Compound  Symmetry  System  Functional  Remark  Result
hexagonal La2O3  P-3m1  Hf on La's site next to Zr on La's site, charge +1, spin 1/2, about Cs symmetry, nucleus: La with 7 O at 2.39 to 2.65 Å, 4.0 Å from the atom with the most spin, mean of 2 alike  DD-PBE0 on HSE06 geometries  this charge is never the stable one  net spin within the atom's Voronoi cell 0.005 electrons
α-cristobalite SiO2(101) with 4.9 single silanols per nm²  -  band of the rock of CH3 bonded to N (mixed with the bend of NH bonded to Hf and N; the lower in wavenumber of 2 such; one mode per cell) at the reacting site after the step O-HfCl3* + Me2NNH2 → O-HfCl2(NHNMe2)* + HCl (earlier: HfCl4 binds at O-H and loses Cl as HCl), 1.6 nm² cell  PBEsol  not checked against measurements; the product may have lower forms; rough, from few k-points  in-plane IR intensity per cell (x + y) 2.8 km/mol
gaseous AlH2(NEtMe)  -  name: (ethylmethylamido)dihydridoaluminium  binary-encounter-Bethe (BEB) theory on G0W0 levels//ωB97X-D3(BJ)  not checked against measurements  electron energy at the peak of the ionisation cross section 69 eV
GaAlAs2 (P-4m2) with S on 3.12% of the As sites (6.8×10²⁰ cm⁻³)  -  ordered alloy, periodic array of neutral dopants, at the undoped r2SCAN lattice, no spin-orbit coupling  TASK on r²SCAN geometries  the same calculation in HSE06 missed its lab check  calculated host band gap change from the same number of free electrons alone (jellium countercharge, no dopant atoms) -0.017 eV
Au(100) surface carrying 11.9 adsorbed iodine atoms per nm², with no termination before adsorption  -  removal of one surface atom as AuI(g), lateral cell area of 1.34 nm²  r²SCAN+rVV10  not checked against measurements; a lower structure may exist; a rebuilt layer, which a real surface needn't reach; an upper bound  removal energy at the easiest site found, with any ligands taken from the surface 2.73 eV
zirconium carbide  Fm-3m, no. 225  interstitial molybdenum (Mo_i) diffusion  r2SCAN  not checked against measurements  3D migration barrier 1.01 eV; highest saddle-point energy along the Mo diffusion path relative to bulk Mo 9.32 eV
Ru  P63/mmc  ordered alloy with Rh on 1 of 16 Ru sites, neutral Ru15Rh cell of symmetry P-6m2, in tension along [0001], other stresses relaxed  r2SCAN  -  true stress in tension at 10.9% strain 40.7 GPa; true stress in tension at 12.5% strain 40.4 GPa; true stress in tension at 15% strain 39.4 GPa
ordered Hf0.5Zr0.5O2  Pc, no. 7  Y_Zr–W_Hf, polar orthorhombic phase, Hf and Zr in alternate (001) planes, charge -1, spin 1, about C1 symmetry, nucleus: W with 7 O at 1.96 to 2.28 Å, part of the defect and with the most spin  DD-PBE0 on HSE06 geometries  -  net spin within the atom's Voronoi cell 1.495 electrons
the reaction SiClF2* → SiF2* + Cl* on Si/Ti-terminated Ti5Si3(0001)  -  -  rev-vdW-DF2  not checked against measurements; the program warned about an electronic state  surface reaction energy ΔE, each adsorbate in its own cell -1.30 eV
PF_ads → F_ads + P_ads on Mo5Si3(110), Si-terminated  -  -  RPBE//rev-vdW-DF2  -  reaction barrier measured from the adsorbed reactant 0.26 eV
non-crystalline In–Ga–Zn oxide with [In]:[Ga]:[Zn] = 2:1:2  -  O atom (bonded to 1 In and 3 Zn; 2.76 Å from the defect) at interstitial H (charge -1; as H on metal; nearest metals In at 1.8 Å, In at 2.0 Å, Zn at 2.4 Å, Zn at 2.7 Å and In at 3.2 Å)  LAK on r²SCAN geometries  such values missed their lab check; a learned potential made the glass; usually not the lowest form at this charge; the sign means little, as η is near 1  ¹⁷O QCC (C_Q) -1.55 MHz
reaction Ru(acac)2(CO)2* → Ru(CH3C(O)CHC(CH2)O)(acac)(CO)2* + H* on Al/Ru-terminated RuAl(110)  -  acac: acetylacetonate  r²SCAN+rVV10//rev-vdW-DF2  this method puts whole depositions too far uphill; the slab's lower magnetic state isn't used  surface reaction energy ΔE, each adsorbate in its own cell -1.36 eV